{"formula": "amorphous SiO₂ film surface with an areal OH density of 4.1/nm²", "case": "reaction C3H9OSi* + H* → C3H10OSi at a full inhibitor layer of (dimethylamino)trimethylsilane (bound by SiMe3(NMe2) + H* → SiC3H9* + C2H7N; 2.8 per nm²), 1.45 nm² cell", "xc": "transition-state theory on HSE06-D3(BJ)//r2SCAN+rVV10", "remark": "r2SCAN+rVV10 missed its lab check on layers' densities and losses; one patch of a glass that a learned potential made; the slab has a lower form; with estimated vibrations", "−k_B d ln k_des/d(1/T) of the gaseous product at 250 °C [eV]": 0.63, "log10 of the desorption rate constant of the gaseous product in s⁻¹ at 250 °C": 11.3}